The ligand transfer F* + AlCl(CH3)2 → Cl* + AlF(CH3)2, which hands Cl to the added Al atom (originally bonded to 5 F; already with 1 Cl in place of as many F) on α-AlF3(01-12) + 1 AlF3 (1.92 nm² cell) was studied in r2SCAN+rVV10 (remark: this method missed its lab check on barriers; a higher saddle may lie on the way; a lower path may exist; the saddle covers only part of the step), where its activation energy from the adsorbed state equals 2.72 eV, its saddle-point energy relative to the separated reactants equals 0.50 eV, its reverse activation energy from the adsorbed products equals 3.00 eV and its overall activation barrier including product desorption (maximum energy increase from any state to a subsequent one) equals 2.82 eV.